First-principles data

Q: What does optB88-vdW give for a sheet of AuAsTe (Pca21) (2 layers)?
A: The ionisation energy is 4.79 eV.

Q: What does PBEsol+D3 give for the (0 0 1) Rb₂CdF₄ surface (No. 139) (thickness t = 20.7 Å)?
A: The surface energy is 0.35 J/m2.

Task: estimate the PBEsol result for Ba2H2Br3Cl (Pm).
Answer: polycrystalline longitudinal sound velocity 3.181 km s⁻¹, vt (polycrystal) 1.561 km s⁻¹ and Debye characteristic temperature from elastic data 174.6 K

Task: estimate the r²SCAN result for a neutral Ge vacancy (4-fold site) in MgLa2Ni4Ge3 (P-4m2) (30-atom cell).
Answer: average outward displacement of the defect's nearest neighbors 0.285 angstrom and largest atomic shift in the host crystal 0.290 angstrom